{"formula": "Ag2SnSbTe4", "sg": "P2/m", "case": "neutral tellurium on the antimony site, supercell size: 32 atoms", "xc": "HSE06", "near-Fermi-level density of states (DOS, window half-width ≈ 0.4 eV) [states/eV per atom]": 0.249}
{"formula": "NbMnPd2", "sg": "P4/mmm", "case": "molybdenum-for-niobium substitution, 1 out of 8", "xc": "OFR2", "remark": "doubtful", "near-Fermi-level density of states (DOS, window half-width ≈ 0.4 eV) [states/eV per atom]": 0.534, "spin polarisation in the vicinity of the Fermi level [%]": -70.88, "total magnetic moment per cell [Bohr magnetons]": 13.86, "max. atomic spin moment m_s [Bohr magnetons]": 3.163}
{"formula": "ordered BaMg2Sn1.5Ge0.5", "sg": "P-4m2", "case": "neutral tin-site vacancy (5-fold site), supercell size: 30 atoms", "xc": "HSE06", "near-Fermi-level density of states (DOS, window half-width ≈ 0.4 eV) [states/eV per atom]": 0.148}
{"formula": "HfRh4Zn2Ga", "sg": "P4/mmm", "case": "neutral Hf-on-Rh antisite, 32-atom cell", "xc": "r2SCAN+SOC", "near-Fermi-level density of states (DOS, window half-width ≈ 0.4 eV) [states/eV per atom]": 0.275}
{"formula": "Pt2Al", "sg": "Pnma", "xc": "PBEsol", "near-Fermi-level density of states (DOS, window half-width ≈ 0.4 eV) [states/eV per atom]": 0.368, "G_Hill [GPa]": 67.58, "Young's modulus (Voigt–Reuss–Hill average) [GPa]": 184.6, "Hill-averaged Poisson ratio": 0.366, "longitudinal sound velocity v_l (polycrystalline) [km s⁻¹]": 4.471, "v_t (polycrystal) [km s⁻¹]": 2.056}
{"formula": "KCr4O8", "sg": "I4/m", "case": "neutral nitrogen interstitial, supercell size: 26 atoms", "xc": "PBEsol", "near-Fermi-level density of states (DOS, window half-width ≈ 0.4 eV) [states/eV per atom]": 0.347, "spin polarisation in the vicinity of the Fermi level [%]": 98.67, "total magnetic moment per cell [Bohr magnetons]": 17, "max. atomic spin moment m_s [Bohr magnetons]": 1.945}
{"formula": "Sc3Si", "sg": "Pnma", "xc": "MGGAC", "near-Fermi-level density of states (DOS, window half-width ≈ 0.4 eV) [states/eV per atom]": 0.967}
{"formula": "YGa5Al", "sg": "P4/mmm", "case": "calcium-for-yttrium substitution, x_Ca = 25%", "xc": "r²SCAN", "near-Fermi-level density of states (DOS, window half-width ≈ 0.4 eV) [states/eV per atom]": 0.342}
{"formula": "V5B2C", "sg": "I4/mcm", "xc": "r2SCAN+D3(BJ)", "near-Fermi-level density of states (DOS, window half-width ≈ 0.4 eV) [states/eV per atom]": 0.450}
{"formula": "Sr2RhGa", "sg": "R3m", "case": "lithium-for-gallium substitution, 1 out of 7", "xc": "r2SCAN+SOC", "near-Fermi-level density of states (DOS, window half-width ≈ 0.4 eV) [states/eV per atom]": 0.661}
{"formula": "Cu2Al5", "sg": "R-3m", "case": "neutral Cu vacancy, 49-atom cell", "xc": "r²SCAN", "near-Fermi-level density of states (DOS, window half-width ≈ 0.4 eV) [states/eV per atom]": 0.328}
{"formula": "Ru2Si", "sg": "Pnma", "xc": "r2SCAN+D3(BJ)", "near-Fermi-level density of states (DOS, window half-width ≈ 0.4 eV) [states/eV per atom]": 0.727}
{"formula": "ordered Sc2S0.5Se2.5", "sg": "C2/m", "case": "bromine-for-selenium substitution (site 1 of 3), 1 out of 15", "xc": "HSE06", "near-Fermi-level density of states (DOS, window half-width ≈ 0.4 eV) [states/eV per atom]": 0.064}
{"formula": "Mn5Si3", "sg": "P63/mcm", "case": "antimony-for-silicon substitution, x_Sb = 8.33%", "xc": "HSE06", "remark": "doubtful: the cell isn't fully relaxed", "near-Fermi-level density of states (DOS, window half-width ≈ 0.4 eV) [states/eV per atom]": 0.345, "spin polarisation in the vicinity of the Fermi level [%]": -36.73, "total magnetic moment per cell [Bohr magnetons]": 66.35, "max. atomic spin moment m_s [Bohr magnetons]": 3.881}
{"formula": "BaCu2P2", "sg": "Cmme", "xc": "HSE06", "near-Fermi-level density of states (DOS, window half-width ≈ 0.4 eV) [states/eV per atom]": 0.288}
{"formula": "Co3Ni4Al7", "sg": "Pm", "xc": "MS-B86bl", "near-Fermi-level density of states (DOS, window half-width ≈ 0.4 eV) [states/eV per atom]": 0.517}
{"formula": "Sc2AsSe", "sg": "P63/mmc", "case": "molybdenum-for-scandium substitution, 1 out of 16", "xc": "r²SCAN", "near-Fermi-level density of states (DOS, window half-width ≈ 0.4 eV) [states/eV per atom]": 0.388}
{"formula": "Y3Zn2Si4", "sg": "C2/m", "xc": "PBEsol", "near-Fermi-level density of states (DOS, window half-width ≈ 0.4 eV) [states/eV per atom]": 0.302}
{"formula": "Ca3Pt2Rh2Ge4", "sg": "Immm", "xc": "HSE06", "near-Fermi-level density of states (DOS, window half-width ≈ 0.4 eV) [states/eV per atom]": 0.313}
{"formula": "Fe4Co2PtNi9", "sg": "Pmmm", "case": "gallium-for-nickel substitution (site 2 of 5), x_Ga = 5.56%", "xc": "LDA", "near-Fermi-level density of states (DOS, window half-width ≈ 0.4 eV) [states/eV per atom]": 1.013, "spin polarisation in the vicinity of the Fermi level [%]": -52.05, "total magnetic moment per cell [Bohr magnetons]": 38.92, "max. atomic spin moment m_s [Bohr magnetons]": 2.798}
{"formula": "Y3Au2Ga", "sg": "P4/mmm", "xc": "r2SCAN+SOC", "near-Fermi-level density of states (DOS, window half-width ≈ 0.4 eV) [states/eV per atom]": 0.542}
{"formula": "Mg5Pt6Al", "sg": "Immm", "xc": "HSE12", "near-Fermi-level density of states (DOS, window half-width ≈ 0.4 eV) [states/eV per atom]": 0.176}
{"formula": "Y5Co2Pt", "sg": "Fmmm", "case": "neutral platinum on the cobalt site, supercell size: 32 atoms", "xc": "r²SCAN", "near-Fermi-level density of states (DOS, window half-width ≈ 0.4 eV) [states/eV per atom]": 0.878}
{"formula": "Pt3Al", "sg": "P4/mbm", "case": "zinc-for-aluminum substitution, x_Zn = 25%", "xc": "r2SCAN+SOC", "near-Fermi-level density of states (DOS, window half-width ≈ 0.4 eV) [states/eV per atom]": 0.583}